Task: estimate the MACE-MPA-0 (machine-learned potential) result for a neutral Co vacancy in Sc5Co2As (space group Fmmm) (32-atom cell, from the pure elements).
Answer: defect formation energy 1.21 eV